Q: What does vdW-DF3-opt1 give for trigonal ordered Zr0.75Ti0.25Bi (#156)?
A: The energy of formation is -0.28 eV per atom.

Task: estimate the Stillinger-Weber (force field) result for trigonal Zn4Cd2S5Te (#143) (under biaxial strain of -4.5% in the (0001) plane).
Answer: energy relative to the unstrained cell 48.60 meV/atom and mean in-plane stress, positive in tension -7.798 GPa

Q: What does HSE06+D3(BJ) give for triclinic HfGeSn2Se8 (#2) (remark: doubtful)?
A: The computed smallest direct gap is 0.394 eV.

Q: What does LAK give for cubic potassium iron oxide KFeO3 (#221) (in the KOsO3 lattice)?
A: The net moment is 0.94 μB per atom.

Task: estimate the PBEsol+SOC result for hexagonal U-Cu-Sn compound UCuSn (#194) (under biaxial strain of +1% in the (0001) plane).
Answer: density of states within about 0.2 eV of the Fermi level 1.554 states/eV per atom, largest spin moment on one atom 2.157 μB and largest orbital moment on one atom, in size 1.068 μB

Q: What does DFT (PBEsol) give for tetragonal LiBGeO4 (#82) (+1% biaxial strain parallel to (110), zero out-of-plane strain)?
A: The lowest optical phonon at the zone centre (negative if imaginary) is 226.4 cm⁻¹, the mean electronic relative permittivity is 3.038 and the long-wavelength refractive index (mean over directions) is 1.743.
Experimentally, unstrained LiBGeO4 (I-4) has a refractive index of 1.6914 (at 589 nm, greatest principal value).

Q: What does DFT (PBEsol) give for tetragonal Pu-Rh-In compound Pu2Rh2In (#127) (sheared by +4.5% between the [110] and [001] axes)?
A: The net moment is 1.96 μB per atom.

Task: estimate the r2SCAN+rVV10 result for tetragonal Ti-Mn-Ir-Cu compound TiMnIrCu (#131) (remark: doubtful).
Answer: net moment 0.72 μB per atom